DFT results

Formula	Space group	Case	Method	Remark	Result
monoclinic ZrO2	P21/c	interstitial Zn, in the lowest form on its migration path	r²SCAN	a rival form or path lies close; not checked against measurements	trace of the relaxation volume tensor for q = +2, E<sub>F</sub> at the VBM 6.7 Å³; defect relaxation volume in charge state +2 at E<sub>F</sub> = E<sub>CBM</sub> 6.9 Å³
bare a-HfO<sub>2</sub> slab	-	etch step (*F)3(*O)2(*OH)HfF → the surface without it + HfF4(g) (HfF4 leaving; once the site has reacted with 4 HF), 1.19 nm² slab cell	r2SCAN+rVV10	not checked against measurements; one patch of a glass that a learned potential made	reaction energy to the separated products 4.04 eV